Computed values

baddeleyite-type HfO2, Ir-for-Hf substitution, charge -1, atom: Hf with 7 O at 2.04 to 2.28 Å, 3.6 Å from the defect
functional: PBEsol ΔSCF on r²SCAN geometries
remark: such values missed their lab check, which had only other elements; the frozen core may make Hf's shifts 10 to 20% too large
ΔEB(Hf 4f) relative to the perfect crystal: -0.45 eV

TiN(001)/m-HfO2(010)/TiN(001) stack with 3.7 extra O atoms per nm², Hf atom (bonded to 8 O at 2.14 to 2.28 Å; 3.1 Å into the monoclinic HfO2(010) from the electrode's outer plane) in a stack
functional: r²SCAN ΔSCF
remark: atoms' shifts narrowly missed their lab check; one small model of the interface; a final state screened by an electron from the metal, up to 1 eV under the poorly screened one; the shift's zero is unsure by a few tenths of an eV; the frozen core made Hf's shifts 21% too large in test molecules
EB − ⟨EB⟩ for Hf 4f (average taken in monoclinic HfO2(010), 3–5.5 Å from the metal): 0.26 eV

m-HfO2(001)/a-SiO2 heterostructure, Hf atom (bonded to 7 O at 2.05 to 2.27 Å; 2.6 Å from the defect's centre; 1.0 Å into the monoclinic HfO2 from the interface) at an O vacancy with added 2 H (charge +4; 0.9 Å into the amorphous SiO2 from the interface) in a stack
functional: HSE06 ΔSCF
remark: atoms' shifts narrowly missed their lab check; one small model of the interface; includes a wider rearrangement of the stack; atoms move off their sites; the passivant doesn't stay bonded at the defect; the defect has rebonded away from its first site; the frozen core made Hf's shifts 21% too large in test molecules
ΔBE of Hf 4f (reference: mean line inside monoclinic HfO2, defect absent): 1.54 eV

o-Hf0.5Zr0.5O2(100) on a-SiO2, Hf atom (bonded to 6 O at 1.97 to 2.30 Å; 2.1 Å from the defect's centre; 4.0 Å into the orthorhombic Hf0.5Zr0.5O2 from the interface) at an O vacancy (charge 0; 5.7 Å into the orthorhombic Hf0.5Zr0.5O2 from the interface) in a stack
functional: r²SCAN ΔSCF on HSE06 geometries
remark: atoms' shifts narrowly missed their lab check; one small model of the interface; the alloy is an ordered stand-in; the frozen core made Hf's shifts 21% too large in test molecules
core-level Hf 4f binding-energy shift (relative to the mean line inside the orthorhombic Hf0.5Zr0.5O2 without the defect): -0.76 eV

ordered Hf0.5Zr0.5O2 in Pc, pair made of a F-for-O substitution and a Si-for-Hf substitution, polar orthorhombic phase, Hf and Zr in alternate (001) planes, charge -1, on the O site with 2 Hf at 2.13 to 2.25 Å and 2 Zr at 2.13 to 2.26 Å, atom: Hf with 6 O at 2.06 to 2.20 Å and 1 F at 2.10 Å, 2.1 Å from the defect
functional: r²SCAN ΔSCF
remark: such values missed their lab check, which had only other elements; the frozen core may make Hf's shifts 10 to 20% too large
ΔEB(Hf 4f) relative to the perfect crystal: -0.34 eV
initial-state contribution to the Hf 4f core-level shift relative to the perfect crystal: -0.24 eV
final-state term of the Hf 4f CLS (referenced to the defect-free bulk): -0.10 eV

a-HfO2-coated a-Al2O3, Hf atom (bonded to 6 O at 1.99 to 2.71 Å; 2.2 Å from the defect's centre; 0.7 Å into the amorphous HfO2 from the interface) at an O vacancy (charge +2; 0.3 Å into the amorphous Al2O3 from the interface) in a stack
functional: PBEsol ΔSCF on HSE06 geometries
remark: atoms' shifts narrowly missed their lab check; one small model of the interface; includes a wider rearrangement of the stack; atoms move off their sites; the defect has rebonded away from its first site; the frozen core made Hf's shifts 21% too large in test molecules; not converged with the cell's size
Hf 4f XPS peak shift toward higher binding energy from the average position inside the amorphous HfO2 before the defect is introduced: 0.80 eV
ΔE_init(Hf 4f) relative to the mean binding energy inside defect-free a-HfO2: 0.66 eV

HfO2 layer on the (110) surface of GaAs, Hf atom (bonded to 5 O at 1.89 to 2.23 Å; 1.4 Å into the amorphous HfO2 from the interface) in a stack
functional: PBEsol ΔSCF on HSE06 geometries
remark: atoms' shifts narrowly missed their lab check; one small model of the interface; the frozen core made Hf's shifts 21% too large in test molecules
Hf 4f CLS vs. mean BE inside a-HfO2: -0.78 eV
ΔEB(Hf 4f, initial state) relative to the amorphous HfO2 interior mean: -0.65 eV
Hf 4f binding-energy shift due to final-state effects (reference: average line inside the amorphous HfO2 film): -0.13 eV

HfO2/SiO2 on Si(001) (model 2), Hf atom (bonded to 6 O at 2.05 to 2.22 Å; 3.9 Å into the amorphous HfO2 from the SiO2/HfO2 interface nearest the channel's upper face) in a stack
functional: PBEsol ΔSCF on HSE06 geometries
remark: atoms' shifts narrowly missed their lab check; one small model of the interface; a final state kept from drawing electrons into an empty level; the frozen core made Hf's shifts 21% too large in test molecules
Hf 4f CLS vs. mean BE inside a-HfO2: 0.00 eV
ΔEB(Hf 4f, initial state) relative to the amorphous HfO2 interior mean: -0.01 eV
Hf 4f binding-energy shift due to final-state effects (reference: average line inside the amorphous HfO2 film): 0.01 eV